First-principles data

- Ge2Si (P-3m1): DFT-PBEsol cell volume per atom 21.8 A^3/atom
- BiMg4Pd6Sb (C2/m, monoclinic): DFT (r2SCAN) cell volume per atom 17.0 A^3/atom
- GaSr2Te4 (P21/m, monoclinic): PET-OMAD-S (machine-learned potential) cell volume per atom 32.3 A^3/atom
- Ga2GeO5 (Cmcm): DFT-PBEsol cell volume per atom 10.8 A^3/atom